{"formula": "vacancy of oxygen at the 180-degree domain wall on (010) in polar orthorhombic (Pca21) Hf0.5Zr0.5O2", "case": "with the tetragonal pattern reversed and the polar layers in register, which is locally Pbca, cations ordered in planes that alternate along c, charge +2, defect at (0.25, 0.25, 0.25) of the non-polar parent's cell, 4-fold O site, one defect per 53 Å² of wall", "xc": "r2SCAN on r2SCAN+rVV10 geometries", "remark": "not checked against measurements; uncorrected for its images' field, which can attract the wall", "defect-to-DW binding energy (positive means attraction) [eV]": 0.000, "magnitude of the energy change of the defect from one domain to the other [eV]": 0.070}
{"formula": "a vacancy of O at the 180° domain wall on (010) in polar orthorhombic (Pca21) HfO2", "case": "with the tetragonal pattern kept and the polar layers in register, charge +2, defect at (0.25, 0.25, 0.25) of the non-polar parent's cell, 4-fold O site, one defect per 53 Å² of wall", "xc": "PBEsol on r2SCAN+rVV10 geometries", "remark": "not checked against measurements; the wall slides freely from some places; uncorrected for its images' field, which can attract the wall", "defect-to-DW binding energy (positive means attraction) [eV]": 0.758}
{"formula": "substitutional Y on the Hf site with a paired O vacancy at the 180° domain boundary on the (100) plane in polar Pca2₁ HfO2", "case": "with the tetragonal pattern reversed and the polar layers in register, charge +1, defect at (0, 0, 0) and (-0.25, -0.25, 0.25) of the non-polar parent's cell, 3-fold O site, one defect per 51 Å² of wall", "xc": "r2SCAN on r2SCAN+rVV10 geometries", "remark": "not checked against measurements; the wall slides freely from some places; the wall is held partway through a step, so it depends on the defects' spacing; uncorrected for its images' field, which can attract the wall", "defect-to-DW binding energy (positive means attraction) [eV]": 1.173}
{"formula": "(Sc_Al, V_N) defect pair at the 180° domain wall parallel to (11-20) in hexagonal wurtzite AlN", "case": "armchair IDB, q = +1, defect sites (0.333, 0.667, 0) and (-0.333, 0.333, 0) in the nonpolar reference cell, 1 complex per 107 Å² of boundary", "xc": "PBEsol on r2SCAN+rVV10 geometries", "remark": "not checked against measurements; uncorrected for its images' field, which can attract the wall", "defect-to-DW binding energy (positive means attraction) [eV]": 0.297, "magnitude of the energy change of the defect from one domain to the other [eV]": 0.000}
{"formula": "Al in place of Hf paired with a vacancy of O at the 180° domain wall on (010) in polar orthorhombic (Pca21) Hf0.5Zr0.5O2", "case": "with the tetragonal pattern reversed and the polar layers in register, which is locally Pbca, cations ordered in planes that alternate along c, charge +1, defect at (0, 0, 0) and (0.25, -0.25, 0.25) of the non-polar parent's cell, 3-fold O site, one defect per 53 Å² of wall", "xc": "LDA on r2SCAN+rVV10 geometries", "remark": "not checked against measurements; uncorrected for its images' field, which can attract the wall", "defect-to-DW binding energy (positive means attraction) [eV]": -0.002, "magnitude of the energy change of the defect from one domain to the other [eV]": 0.001}